Simulation summary

We ran GGA-PBEsol on AuPd<sub>5</sub> in P4/mmm and found that its elastic constant C<sub>44</sub> is 76.81 GPa, its Poisson's ratio ν<sub>H</sub> in the Hill approximation is 0.383, its aggregate compressional wave velocity V<sub>P</sub> is 4.448 km s⁻¹, its S-wave velocity of the polycrystalline material is 1.940 km s⁻¹ and its Debye temperature Θ<sub>D</sub> from the average sound velocity is 264.8 K.

We ran PET-OMAD-S (machine-learned potential) on Na<sub>2</sub>PbSe<sub>2</sub> in P-3m1 and found that its elastic constant C<sub>44</sub> is 21.47 GPa, its Poisson's ratio ν<sub>H</sub> in the Hill approximation is 0.281, its aggregate compressional wave velocity V<sub>P</sub> is 3.301 km s⁻¹, its S-wave velocity of the polycrystalline material is 1.823 km s⁻¹ and its Debye temperature Θ<sub>D</sub> from the average sound velocity is 201.8 K.

We ran PET-MAD-S 1.6 (machine-learned potential) on CsKGaInCl6 in R3 and found that its elastic constant C<sub>44</sub> is 8.39 GPa, its Poisson's ratio ν<sub>H</sub> in the Hill approximation is 0.354, its aggregate compressional wave velocity V<sub>P</sub> is 2.850 km s⁻¹, its S-wave velocity of the polycrystalline material is 1.353 km s⁻¹ and its Debye temperature Θ<sub>D</sub> from the average sound velocity is 146.1 K.

When ScGaAlN3 in P-3m1 is calculated with PET-OMAD-S (machine-learned potential), the elastic constant C<sub>44</sub> is 140.1 GPa, the Poisson's ratio ν<sub>H</sub> in the Hill approximation is 0.218, the aggregate compressional wave velocity V<sub>P</sub> is 9.056 km s⁻¹, the S-wave velocity of the polycrystalline material is 5.437 km s⁻¹ and the Debye temperature Θ<sub>D</sub> from the average sound velocity is 842.1 K.

When AlBaGa<sub>2</sub>Si in I4mm is calculated with PET-MAD-S 1.6 (machine-learned potential), the elastic constant C<sub>44</sub> is 44.85 GPa, the ω<sub>max</sub>(Γ) of the simulation cell is 338.2 1/cm, the energy of mixing ΔE<sub>mix</sub> (reference states: BaGa<sub>3</sub>Si and BaAl<sub>3</sub>Si, both in space group I4mm) is 6.305 meV atom⁻¹, the Poisson's ratio ν<sub>H</sub> in the Hill approximation is 0.269, the aggregate compressional wave velocity V<sub>P</sub> is 4.374 km s⁻¹ and the S-wave velocity of the polycrystalline material is 2.459 km s⁻¹.

When AuNbTi in P-3m1 is calculated with PET-OMAD-S (machine-learned potential), the elastic constant C<sub>44</sub> is 48.48 GPa, the Poisson's ratio ν<sub>H</sub> in the Hill approximation is 0.385, the aggregate compressional wave velocity V<sub>P</sub> is 4.271 km s⁻¹, the S-wave velocity of the polycrystalline material is 1.850 km s⁻¹ and the Debye temperature Θ<sub>D</sub> from the average sound velocity is 244.3 K.

We ran PET-MAD-S 1.6 (machine-learned potential) on Br<sub>2</sub>HK in I4/mcm and found that its elastic constant C<sub>44</sub> is 5.96 GPa, its Poisson's ratio ν<sub>H</sub> in the Hill approximation is 0.255, its aggregate compressional wave velocity V<sub>P</sub> is 2.849 km s⁻¹, its S-wave velocity of the polycrystalline material is 1.633 km s⁻¹ and its Debye temperature Θ<sub>D</sub> from the average sound velocity is 178.5 K.

We ran BEEF-vdW on CaInLiZr in F-43m and found that its elastic constant C<sub>44</sub> is 39.47 GPa, its Poisson's ratio ν<sub>H</sub> in the Hill approximation is 0.244, its aggregate compressional wave velocity V<sub>P</sub> is 4.434 km s⁻¹, its S-wave velocity of the polycrystalline material is 2.580 km s⁻¹ and its Debye temperature Θ<sub>D</sub> from the average sound velocity is 294.0 K.

When TiNbGe in I4/mmm is calculated with PET-OMat-S (machine-learned potential), the elastic constant C<sub>44</sub> is 35.96 GPa and the Poisson's ratio ν<sub>H</sub> in the Hill approximation is 0.336.

We ran PET-OMAD-S (machine-learned potential) on ordered Cd<sub>0.8</sub>Zn<sub>0.2</sub>Se in I-4m2 and found that its elastic constant C<sub>44</sub> is 23.71 GPa, its Poisson's ratio ν<sub>H</sub> in the Hill approximation is 0.358, its aggregate compressional wave velocity V<sub>P</sub> is 3.672 km s⁻¹, its S-wave velocity of the polycrystalline material is 1.727 km s⁻¹ and its Debye temperature Θ<sub>D</sub> from the average sound velocity is 193.1 K.

We ran PET-MAD-S 1.6 (machine-learned potential) on GeZr<sub>2</sub> in I4/mcm and found that its elastic constant C<sub>44</sub> is 77.92 GPa, its Poisson's ratio ν<sub>H</sub> in the Hill approximation is 0.255, its aggregate compressional wave velocity V<sub>P</sub> is 5.362 km s⁻¹, its S-wave velocity of the polycrystalline material is 3.074 km s⁻¹ and its Debye temperature Θ<sub>D</sub> from the average sound velocity is 373.4 K.

When GaLiSe<sub>4</sub>Zn<sub>2</sub> in I-42m is calculated with SevenNet-l3i5 (machine-learned potential), the elastic constant C<sub>44</sub> is 25.54 GPa, the Poisson's ratio ν<sub>H</sub> in the Hill approximation is 0.318, the aggregate compressional wave velocity V<sub>P</sub> is 3.840 km s⁻¹, the S-wave velocity of the polycrystalline material is 1.983 km s⁻¹ and the Debye temperature Θ<sub>D</sub> from the average sound velocity is 230.1 K.